{"formula": "the gas-phase ligand exchange ZrCl4 + SiF4 → ZrCl3F + SiClF3", "xc": "ωB97X-D3(BJ)", "R_Zr–Cl (reacting bond in reactant 1) [angstrom]": 2.31, "first-reactant Mayer bond order for the Zr–Cl bond that undergoes reaction": 1.12, "Hirshfeld stockholder charge of the first reactant's zirconium atom [e]": 0.63, "d(Si–F) of the reacting bond in the second reactant [angstrom]": 1.57, "Mayer bond order of the reacting Si-F bond in the second reactant": 1.20, "Hirshfeld charge at the Si center of the second reactant [e]": 0.69}